First-principles data

chalcopyrite CdGeAs₂ (I4̄2d), Ga substituting for Ge, site fraction 1/8 | GGA-PBE (remark: doubtful: it includes the strain energy of another functional's geometry) | substitution energy: -0.05 eV
GaAl₃PSb₃ (Pm) | r²SCAN | E_form: -0.31 eV/atom